Computed values

Sc2NiSi6 (Cmmm), (150) surface, no spin by DFT (r2SCAN) → E_vac − EF 4.1 eV
Mo4RuPd3 (P4mm) by DFT (PBEsol) → theoretical density 11.30 g cm⁻³, energy above the convex hull of competing phases 98 meV per atom, total density of states (TDOS) at EF 0.60 per eV per atom
W3IrB3 (Cmcm), (131) facet by DFT (r2SCAN) → surface energy σ 2.7 J m-2
BaAc2SbTe2 (P-3m1) by r²SCAN+rVV10 → V/N 39 Å³ per atom
LaThRu2 (Pmmn) by DFT (r2SCAN) → V/N 23 Å³ per atom
Sc4Ge3Se (Cmcm) by DFT (r2SCAN) → V/N 19 Å³ per atom
tetragonal dimolybdenum boride (I4/mcm) by DFT (r2SCAN) → formation enthalpy -0.3 eV atom⁻¹ [experiment: formation enthalpy -25.5 kcal/mol (298 K)]
PdAuIn2 (Fm-3m), (331) facet by DFT (r2SCAN) → surface energy σ 0.6 J m-2
InW3O6 (P-1) by DFT (r2SCAN) → formation enthalpy -1.7 eV atom⁻¹
Ni2ZnSi (Fm-3m), (110) facet, slab: large by DFT (r2SCAN) → r2SCAN-calculated hydrogen adsorption energy ΔE_H -0.51 eV
strontium pyroniobate (Sr2Nb2O7) (Cmcm), (010) facet by DFT (r2SCAN) → surface energy σ 0.5 J m-2
Sc4Mg2HfTaAs8 (Cmmm) by DFT (r2SCAN) → theoretical density 6.14 g cm⁻³, energy above the convex hull of competing phases 87 meV per atom, atomization energy per atom 4.68 eV atom⁻¹, total density of states (TDOS) at EF 0.22 per eV per atom